First-principles data

Q: What does r²SCAN give for the (100) surface plane of WCu3O6 (Pa-3, no. 205)?
A: The surface energy is 0.6 J/m2.

Task: estimate the r²SCAN result for the (110) surface plane of AlHg2CuS4 (I-4, no. 82).
Answer: surface energy 0.5 J/m2

Q: What does r2SCAN+rVV10 give for the (112) surface plane of In2BaSe4 (Fddd, no. 70) (remark: perhaps lowered by a distortion)?
A: The surface energy is 0.5 J/m2.

Q: What does RPBE give for the (100) surface plane of GaCu (Pnma, no. 62)?
A: The surface energy is 0.6 J/m2.

Q: What does r²SCAN give for the (100) surface plane of Ga7AgBa2 (P-4m2, no. 115)?
A: The surface energy is 0.8 J/m2.

Q: What does r²SCAN give for the (10-11) surface plane of Ti4Bi2NaKO12 (R3, no. 146)?
A: The surface energy is 0.8 J/m2.

Q: What does r²SCAN give for the (11-20) surface plane of Zn7Mg2 (R-3m, no. 166) (remark: perhaps lowered by a distortion)?
A: The surface energy is 0.9 J/m2.

Q: What does r²SCAN give for the (201) surface of Zr8O3N (C2/m)?
A: The surface energy is 1.6 J/m2.

Task: estimate the r2SCAN+rVV10 result for the (001) surface plane of stannite-type SnHgCu2S4.
Answer: surface energy 0.5 J/m2

Q: What does r²SCAN give for the (111) surface of Sc2Co5B4 (Fmmm) (no spin)?
A: The surface energy is 2.8 J/m2.

Q: What does r²SCAN give for the (210) surface plane of SnPd2Lu2 (P4/mbm, no. 127)?
A: The surface energy is 1.3 J/m2.

Task: estimate the r²SCAN result for the (101) surface plane of RuV2Ge (Ama2, no. 40).
Answer: surface energy 2.3 J/m2